Calculated properties

When trigonal Al₃As₃InSb(11-20) (space group No. 156) (8.3 Å thick film) is calculated with DFT (PBEsol), the specific surface energy is 0.55 J m-2. We ran HISS on tetragonal Hf₂Si₂W(1 0 1) (space group No. 127) (13.0 Å thick film) (remark: doubtful: it includes the strain energy of another functional's geometry) and found that its specific surface energy is 2.88 J m-2. When cubic AgGaLaSc(1 1 0) (space group No. 216) (7.6 Å thick film) is calculated with PET-MAD-S 1.6 (machine-learned potential), the specific surface energy is 0.98 J m-2. When the (110) surface of Rb2TeO2F4 (space group C2/m) (15.6 Å film) is calculated with HSE06 hybrid DFT, the specific surface energy is 0.16 J m-2. When tetragonal Al₅Co₂Ta(1 0 0) (space group No. 139) (3.9 Å thick film) is calculated with PET-OMat-S (machine-learned potential), the specific surface energy is 1.97 J m-2. We ran HSE06 hybrid DFT on cubic AuBi(1 1 0) (space group No. 225) (6.2 Å thick film) (remark: doubtful: it includes the strain energy of another functional's geometry) and found that its specific surface energy is 0.43 J m-2. When monoclinic KO₃Ta(1 1 0) (space group No. 15) (7.8 Å thick film) is calculated with HSE06 hybrid DFT, the specific surface energy is 0.46 J m-2. We ran DFT-LDA on hexagonal Ge₂Nb₃SiTi₃(10-10) (space group No. 189) (17.7 Å thick film) (remark: doubtful: it includes the strain energy of another functional's geometry) and found that its specific surface energy is 2.51 J m-2. We ran DFT (PBEsol) on the (10-10) surface of PbSe (space group P63/mmc) (10.9 Å film) and found that its specific surface energy is 0.34 J m-2. When monoclinic AuZn₅(0 1 0) (space group No. 11) (12.0 Å thick film) is calculated with r2SCAN meta-GGA, the specific surface energy is 1.05 J m-2. When tetragonal GeScSm(1 0 0) (space group No. 139) (8.6 Å thick film) is calculated with MACE-MPA-0 (machine-learned potential), the specific surface energy is 1.04 J m-2. We ran HISS on tetragonal AgHfZr₄(1 1 0) (space group No. 123) (4.4 Å thick film) (remark: doubtful: it includes the strain energy of another functional's geometry) and found that its specific surface energy is 1.52 J m-2.